Relaxed structures from a DFT study of Cl2 adsorbed on hydroxylated monoclinic HfO2(001), with 7.6 bridging OH per nm²

They can include metastable forms and reference structures, such as a clean host or a free molecule. Learned potentials proposed many of the starting structures, and made any amorphous part.

A slab (Cl2H16Hf32O72), relaxed in r2SCAN+rVV10 with the first 36 atoms held:
122
Lattice="10.179 0 0 0 10.3684 0 0 0 28" pbc="T T F"
H 3.292 1.962 5
H 8.381 1.962 5.001
H 3.289 7.146 5
H 8.379 7.145 5
O 3.831 1.323 5.473
O 8.92 1.323 5.473
O 3.829 6.508 5.472
O 8.919 6.507 5.472
H 0.565 0.193 5.641
H 5.654 0.192 5.641
H 0.564 5.377 5.64
H 5.653 5.374 5.643
O 4.339 3.885 5.775
O 9.429 3.885 5.775
O 4.34 9.069 5.774
O 9.429 9.069 5.774
O 1.188 0.791 6.1
O 6.277 0.791 6.099
O 1.187 5.975 6.099
O 6.276 5.973 6.1
Hf 2.993 4.966 6.691
Hf 8.083 4.966 6.691
Hf 2.994 10.15 6.691
Hf 8.083 10.15 6.691
Hf 5.069 2.405 6.925
Hf 10.159 2.406 6.925
Hf 5.069 7.59 6.924
Hf 10.158 7.59 6.924
O 1.733 3.438 7.218
O 6.823 3.437 7.218
O 1.733 8.621 7.218
O 6.823 8.621 7.218
O 3.591 1.225 8.029
O 8.681 1.225 8.029
O 3.591 6.409 8.028
O 8.681 6.409 8.028
O 4.033 3.887 8.312
O 9.123 3.886 8.311
O 4.035 9.072 8.312
O 9.123 9.072 8.313
O 0.815 1.643 8.834
O 5.906 1.642 8.834
O 0.816 6.826 8.832
O 5.904 6.827 8.833
Hf 2.463 2.77 9.202
Hf 7.553 2.771 9.203
Hf 2.463 7.956 9.201
Hf 7.55 7.957 9.204
Hf 4.702 0.217 9.657
Hf 9.789 0.218 9.657
Hf 4.697 5.403 9.654
Hf 9.789 5.402 9.653
O 1.296 4.256 9.947
O 6.384 4.255 9.947
O 1.297 9.444 9.944
O 6.389 9.444 9.952
O 3.132 1.328 10.597
O 8.216 1.327 10.607
O 3.129 6.512 10.596
O 8.219 6.511 10.594
O 3.621 3.84 10.879
O 8.711 3.837 10.874
O 3.624 9.024 10.875
O 8.711 9.025 10.88
O 0.363 0.906 11.531
O 5.454 0.907 11.536
O 0.362 6.09 11.528
O 5.454 6.091 11.527
Hf 2.051 4.945 11.82
Hf 7.146 4.953 11.812
Hf 2.056 10.131 11.819
Hf 7.149 10.137 11.83
Hf 4.282 2.398 12.273
Hf 9.374 2.396 12.278
Hf 4.289 7.583 12.27
Hf 9.381 7.586 12.271
O 0.85 3.513 12.63
O 5.941 3.519 12.633
O 0.864 8.69 12.619
O 5.958 8.69 12.623
O 2.707 1.279 13.169
O 7.792 1.285 13.2
O 2.714 6.46 13.166
O 7.801 6.472 13.165
O 3.164 3.941 13.443
O 8.255 3.954 13.429
O 3.176 9.128 13.436
O 8.278 9.143 13.451
O 10.085 1.748 14.259
O 5 1.758 14.266
O 5 6.936 14.262
O 10.097 6.932 14.257
Hf 6.753 2.783 14.531
Hf 1.686 7.935 14.534
Hf 6.766 7.941 14.536
Hf 1.673 2.76 14.552
Hf 3.74 0.216 14.79
Hf 8.851 0.21 14.822
Hf 3.744 5.396 14.79
Hf 8.836 5.403 14.782
O 0.47 4.391 15.348
O 5.57 4.406 15.338
O 0.485 9.553 15.316
O 5.557 9.572 15.327
O 2.411 1.308 15.717
O 7.416 1.271 15.74
O 2.403 6.479 15.717
O 7.478 6.465 15.71
H 1.091 4.984 15.817
H 6.195 5.022 15.777
H 6.173 10.173 15.793
H 1.073 10.108 15.864
O 8.006 3.84 15.965
O 2.913 3.857 15.998
O 2.907 9.037 15.993
O 7.983 9.014 15.986
H 3.416 3.211 16.5
H 8.562 3.266 16.5
H 3.43 8.402 16.487
H 8.476 8.398 16.534
Cl 9.049 1.215 17.424
Cl 0.51 1.044 18.683

A slab (Cl2H16Hf32O72), relaxed in r2SCAN+rVV10 with the first 36 atoms held:
122
Lattice="10.179 0 0 0 10.3684 0 0 0 28" pbc="T T F"
H 3.292 1.962 5
H 8.381 1.962 5.001
H 3.289 7.146 5
H 8.379 7.145 5
O 3.831 1.323 5.473
O 8.92 1.323 5.473
O 3.829 6.508 5.472
O 8.919 6.507 5.472
H 0.565 0.193 5.641
H 5.654 0.192 5.641
H 0.564 5.377 5.64
H 5.653 5.374 5.643
O 4.339 3.885 5.775
O 9.429 3.885 5.775
O 4.34 9.069 5.774
O 9.429 9.069 5.774
O 1.188 0.791 6.1
O 6.277 0.791 6.099
O 1.187 5.975 6.099
O 6.276 5.973 6.1
Hf 2.993 4.966 6.691
Hf 8.083 4.966 6.691
Hf 2.994 10.15 6.691
Hf 8.083 10.15 6.691
Hf 5.069 2.405 6.925
Hf 10.159 2.406 6.925
Hf 5.069 7.59 6.924
Hf 10.158 7.59 6.924
O 1.733 3.438 7.218
O 6.823 3.437 7.218
O 1.733 8.621 7.218
O 6.823 8.621 7.218
O 3.591 1.225 8.029
O 8.681 1.225 8.029
O 3.591 6.409 8.028
O 8.681 6.409 8.028
O 4.034 3.886 8.313
O 9.124 3.888 8.314
O 4.034 9.071 8.311
O 9.123 9.071 8.312
O 0.816 1.643 8.834
O 5.906 1.642 8.832
O 0.815 6.827 8.835
O 5.906 6.826 8.832
Hf 2.462 2.773 9.204
Hf 7.552 2.772 9.203
Hf 2.463 7.956 9.202
Hf 7.552 7.955 9.203
Hf 4.699 0.218 9.654
Hf 9.789 0.217 9.654
Hf 4.701 5.402 9.654
Hf 9.79 5.402 9.658
O 6.388 4.259 9.947
O 1.296 9.441 9.947
O 6.385 9.44 9.947
O 1.297 4.259 9.95
O 3.129 1.328 10.597
O 8.221 1.327 10.595
O 3.131 6.512 10.597
O 8.219 6.512 10.603
O 3.622 3.842 10.881
O 8.713 3.84 10.88
O 3.622 9.025 10.874
O 8.711 9.023 10.878
O 0.364 0.906 11.53
O 5.455 0.909 11.525
O 0.362 6.09 11.536
O 5.457 6.094 11.524
Hf 2.058 4.951 11.825
Hf 7.145 4.95 11.822
Hf 2.055 10.131 11.82
Hf 7.146 10.135 11.816
Hf 4.287 2.398 12.273
Hf 9.386 2.401 12.271
Hf 4.287 7.58 12.269
Hf 9.373 7.581 12.28
O 0.867 3.511 12.628
O 5.952 3.509 12.621
O 0.851 8.696 12.628
O 5.945 8.701 12.63
O 2.708 1.284 13.17
O 7.809 1.28 13.165
O 2.713 6.47 13.173
O 7.792 6.463 13.189
O 8.269 3.945 13.444
O 3.168 9.133 13.433
O 8.254 9.131 13.44
O 3.179 3.956 13.452
O 5.005 1.743 14.247
O 5.009 6.929 14.243
O 10.098 1.758 14.269
O 10.084 6.935 14.268
Hf 6.769 2.747 14.527
Hf 1.685 2.764 14.549
Hf 1.679 7.94 14.542
Hf 6.747 7.971 14.543
Hf 3.746 0.212 14.788
Hf 8.843 0.217 14.788
Hf 3.747 5.409 14.811
Hf 8.838 5.389 14.794
O 5.549 4.335 15.323
O 0.469 4.399 15.334
O 0.479 9.578 15.342
O 5.586 9.618 15.312
O 2.412 1.302 15.721
O 7.499 1.3 15.715
O 2.357 6.457 15.709
O 7.512 6.502 15.744
H 1.094 5.022 15.766
H 1.105 10.175 15.798
H 6.202 10.219 15.779
H 6.121 4.82 15.94
O 2.904 3.858 16.011
O 7.981 3.863 16.005
O 2.933 9.014 15.961
O 8.009 9.045 15.991
H 3.434 3.21 16.48
H 8.49 3.221 16.506
H 8.543 8.408 16.472
H 3.333 8.466 16.645
Cl 5.864 6.87 17.398
Cl 4.305 7.342 18.668
